Computed values

Task: estimate the PBE0-D3(BJ) on r2SCAN+rVV10 geometries result for the reaction La-O + H2O → La-OH + H-O of one molecule with one La-O bond in La2Si2O7 glass (one bond selected for low ETS, r = 2.16 Å, CN(attacked La) = 6 O, CN(leaving O) = 3 La, θ(La–O–La) = 127° and 138° relative to the bond) (remark: not checked against measurements; a learned potential made the glass; other bonds change too; the search is unsure in glasses with a metal).
Answer: energy of the molecule beside the bond before it reacts (relative to the free gas and the empty glass) -1.29 eV

Task: estimate the harmonic transition-state theory on RPBE//rev-vdW-DF2 result for the reaction CH3OH* → CH3* + OH* on Rh(111) precovered with 9.9 CO per nm² (1.01 nm² cell) (remark: the barrier may be too high, as the path starts above the reactants' lowest state; the reactant is unbound in this method, so this means little).
Answer: log10 of the forward rate constant in s⁻¹ (200 °C) -10.4, log10 of the forward rate constant in s⁻¹ (300 °C) -6.3 and log10 of the forward rate constant in s⁻¹ (400 °C) -3.3

Q: What does r2SCAN+rVV10 on rev-vdW-DF2 geometries give for an ordered monolayer of the phosphonic acid C6H7O3P (R-PO(OH)2 → RPO3* + H2, R = phenyl) on pristine Cu(111) (surface density 3.64 molecules per nm², 1 in each cell) (remark: this kind of calculation missed its lab check; such changes were mostly too negative)?
A: The change in work function on coating is -0.84 eV.

Q: What does LAK + Boltzmann transport with a constant mean free path give for AuInLi2 (F-43m, #216) (r2SCAN-relaxed structure) (remark: the same calculation in r2SCAN missed its lab check)?
A: The ordinary weak-field Hall coefficient at 295 K (negative if electron-like) is 0.634 ×10⁻¹⁰ m³/C.

Task: estimate the r2SCAN result for an O atom (bonded to 3 In and 1 Zn; 3.05 Å from the defect) at an O vacancy holding one H (charge +1; as H on metal; the missing O was bonded to 1 In and 3 Zn; nearest metals Zn at 1.9 Å, Zn at 2.0 Å, Zn at 2.1 Å, Zn at 2.7 Å and In at 3.0 Å) in non-crystalline In-Zn oxide of metal composition In:Zn = 1:1 (remark: not checked against measurements; a learned potential made the glass; includes a lasting rearrangement of the glass; without the cell's charged background, about 0.2 eV higher per unit of positive charge; with the core hole its sign may differ).
Answer: initial-state O 1s binding-energy shift (relative to its element's mean in the defect-free film) 0.42 eV and initial-state O 1s binding-energy shift (relative to the same atom without the defect) 0.02 eV

Task: estimate the r2SCAN+rVV10 result for aniline adsorbed on bare Ge(100), with buckled dimers (p(2×2)) (0.78 intact molecules per nm²).
Answer: shortest bond from adsorbate N to surface Ge 2.16 Å, largest change in C-N bond length on adsorption 0.046 Å, largest change in N-H bond length on adsorption 0.012 Å and largest change in C-C bond length on adsorption -0.010 Å

Q: What does r2SCAN give for an O atom (bonded to 3 In and 1 Zn; 3.91 Å from the defect) at interstitial H (charge +1; as a hydroxyl; nearest metals In at 2.5 Å, In at 2.5 Å, In at 3.0 Å, In at 3.0 Å and In at 3.0 Å) in amorphous In-Ga-Zn oxide (In:Ga:Zn = 5:1:3) (remark: not checked against measurements; a learned potential made the glass; without the cell's charged background, about 0.2 eV higher per unit of positive charge; with the core hole its sign may differ)?
A: The initial-state O 1s binding-energy shift (relative to its element's mean in the defect-free film) is 0.20 eV and the initial-state O 1s binding-energy shift (relative to the same atom without the defect) is 0.27 eV.

Task: estimate the r2SCAN with semicore states result for an O atom (bonded to 1 In and 3 Zn at 1.97 to 2.13 Å) in InGaZnO4 in the amorphous phase (defect-free, melt-quenched sample 5) (remark: such values missed their lab check; a learned potential made the glass).
Answer: quadrupole coupling C_Q of ¹⁷O 0.94 MHz

Task: estimate the r2SCAN-D4//ωB97X-D3(BJ) result for gaseous CuCp(thf) (name: (cyclopentadienyl)(tetrahydrofuran)copper) (remark: not checked against measurements; the ion is at best metastable).
Answer: anion vertical detachment energy (the anion is in loosely held pieces) 1.63 eV

Task: estimate the PBEsol ΔSCF on r2SCAN+rVV10 geometries result for a Cl atom (bonded to 3 W of the surface; one of 2 alike) of the adsorbed product of the step MoCl4* → MoCl3* + Cl* (earlier: MoCl5 dissociates at its bond to Cl) on pristine W(110) (areal coverage of 0.88 per square nanometer) (remark: its lab check passed, but had no case like this; the product may have lower forms).
Answer: core-level Cl 2p3/2 binding energy (from the Fermi level, calibrated to one measured line) 199.55 eV

Q: What does PBEsol on HSE06 geometries give for a H interstitial neighboring a H interstitial in sinoite (disilicon dinitride oxide) (charge +1, spin 1/2, about C1 symmetry, nucleus: H with 1 H at 1.52 Å, part of the defect and with the most spin) (remark: this charge is never the stable one)?
A: The isotropic ¹H hyperfine coupling a is 1233 MHz, the axial ¹H hyperfine coupling b (A∥ = a + 2b) is 4.08 MHz and the net spin on the atom (in its Voronoi cell) is 0.702 electrons.

Q: What does r2SCAN+rVV10 give for pyridine adsorbed on 4H-SiC(0001), with one OH on each top Si atom (1.02 intact molecules per nm²) (remark: not checked against measurements; an idealized termination)?
A: The adsorption energy (negative if bound) is -0.50 eV.

Task: estimate the ωB97M-V//ωB97X-D3(BJ) result for the gas-phase dissociation TiF2⁻ → TiF⁻ + F (remark: not checked against measurements).
Answer: dissociation energy at 0 K 6.50 eV

Task: estimate the PBEsol ΔSCF on HSE06 geometries result for an Al atom (bonded to 6 O at 1.86 to 1.98 Å; 1.7 Å into the amorphous Al2O3 from the interface at the Ga face (0001) of Al0.25Ga0.75N) in a stack of Al2O3/Al0.25Ga0.75N(0001) (remark: atoms' shifts narrowly missed their lab check; one small model of the interface; the glass has partly ordered; the frozen core made Al's shifts 12% off in test molecules; includes this model's interface dipole).
Answer: core-level Al 2p binding-energy shift (relative to the mean line inside the Al0.25Ga0.75N) 0.68 eV, initial-state part of the Al 2p shift (relative to the mean line inside the Al0.25Ga0.75N) 0.14 eV and final-state (screening) part of the Al 2p shift (relative to the mean line inside the Al0.25Ga0.75N) 0.54 eV

Task: estimate the PBEsol ΔSCF on r2SCAN+rVV10 geometries result for an F atom (bonded to Ir of the surface) of the adsorbed product of the step MoF6 → MoF5* + F* on bare Ir(111) (coverage 0.98 per nm²) (remark: its lab check passed, but had no case like this; the product may have lower forms).
Answer: core-level F 1s binding energy (from the Fermi level, calibrated to one measured line) 681.91 eV

Task: estimate the r2SCAN on r2SCAN+rVV10 geometries result for a free-standing (110) film of 6 cation layers cut from tetragonal (P42/nmc) ZrO2 (indexed on a 3.6 × 3.6 × 5.2 Å cell, with 1 × (O replaced by 2 F) on each face per 26 Å² cell) (remark: not checked against measurements).
Answer: energy of the crystal that it was cut from relative to the bulk monoclinic (P21/c) phase 79.8 meV per cation

Task: estimate the PBEsol result for Mg migration by the interstitial mechanism in β-Ga2O3 (C2/m) (path: the lowest for long-range travel along one line, charge +2) (remark: a rival form or path lies close; not checked against measurements).
Answer: lowest principal value of the saddle's elastic dipole less the ground state's orientation average (positive if it expands the crystal) -6.1 eV, middle principal value of the saddle's elastic dipole less the ground state's orientation average (positive if it expands the crystal) -2.3 eV and highest principal value of the saddle's elastic dipole less the ground state's orientation average (positive if it expands the crystal) 0.0 eV

Q: What does RPBE on rev-vdW-DF2 geometries give for single Nb adatom on a free-standing pristine 1H-TaS2 monolayer (remark: not checked against measurements)?
A: The barrier to pass through the sheet from where it lands is 2.99 eV.

Task: estimate the transition-state theory on ωB97M-V//r2SCAN+rVV10 result for the reaction C3H9Si* + NH3 → C3H11NSi + H* at a full inhibitor layer of (dimethylamino)trimethylsilane (bound by SiMe3(NMe2) + H* → SiC3H9* + C2H7N; 0.7 per nm²) on methylated amorphous SiO2 with 2.8 Si-CH3/nm² and 1.4 OH/nm² (model of SiOCH) (in-plane cell area 1.45 nm², pressure of the gas 10 Pa) (remark: r2SCAN+rVV10 missed its lab check on layers' densities and losses; one patch of a glass that a learned potential made; the slab may have a lower form).
Answer: log10 of the net rate per site in s⁻¹, ignoring competing reactions (150 °C) -13.5, log10 of the net rate per site in s⁻¹, ignoring competing reactions (250 °C) -10.9, log10 of the net rate per site in s⁻¹, ignoring competing reactions (350 °C) -9.1 and log10 of the net rate per site in s⁻¹, ignoring competing reactions (450 °C) -7.8

Task: estimate the r2SCAN+rVV10//rev-vdW-DF2 result for the reaction 3 Mo((CH3)3CN)2(N(CH3)2)2(g) + SiH3CH3(g) → Mo3Si(s) + 6 CH3C(CH2)CH3(g) + 6 CH3NCH2(g) + HCN(g) + 17/2 H2(g) + 5/2 N2(g) (remark: this method missed its lab check, putting depositions too far uphill).
Answer: electronic reaction energy 13.91 eV, reaction free energy with each gas at 1 bar (200 °C) -2.42 eV, reaction free energy with each gas at 1 bar (300 °C) -5.29 eV and reaction free energy with each gas at 1 bar (400 °C) -8.18 eV

Q: What does r2SCAN give for an O interstitial in sapphire (alumina) (net magnetization 1 μB (q = -1), 0 μB (q = -2)) (remark: one charge is never the lowest (negative U); such energies were too low in their lab check)?
A: The vertical emission energy if radiative (electron capture at charge -1) is 1.14 eV, the vertical photoionization energy (electron release from charge -2) is 6.37 eV, the vertical emission energy if radiative (hole capture at charge -2) is 0.78 eV and the vertical photoionization energy (hole release from charge -1) is 6.01 eV.

Q: What does TASK on r2SCAN geometries give for SiGe (F-43m) with Sb on 3.7% of the Si sites (8.7×10²⁰ cm⁻³) (ordered alloy, periodic array of neutral dopants, at the undoped r2SCAN lattice, no spin-orbit coupling) (remark: not checked against measurements)?
A: The Fermi level above the conduction band edge is 0.264 eV.

Q: What does ωB97M-V/C-PCM//B3LYP-D4 give for acid hydrolysis of the Si–O bond in the SiO2 cluster model Si(OSiH3)(OH)2-OSiH3 by aqueous H3O⁺ (3 additional explicit H₂O, etchant at 1 mol L⁻¹, associative reaction path) (remark: this method missed its lab check; probably too high, as the hydronium must stay beside the bond)?
A: The Gibbs energy of the product complex relative to the separated reactants (25 °C) is 55.7 kJ/mol.

Q: What does a mean-field microkinetic model on rev-vdW-DF2 (worse than guessing on published processes) give for thermal atomic layer deposition of ruthenium on Ru(0001) from the Ru(C6H6)(tmm) precursor and O3 co-reactant (doses: 10 Pa for 2 s then 100 Pa for 10 s, with 5 s purges, tmm: trimethylenemethane) (remark: this model missed its lab check; the model has no sink for the precursor's carbon, so any that stays limits growth; no sign that the precursor is stable; rests on which adsorbates are assumed to crowd each other; the precursor may go on decomposing, so the real window may end far lower; the film may be impure)?
A: The highest temperature of the ALD window (scanned from 50 to 400 °C) is 400 °C.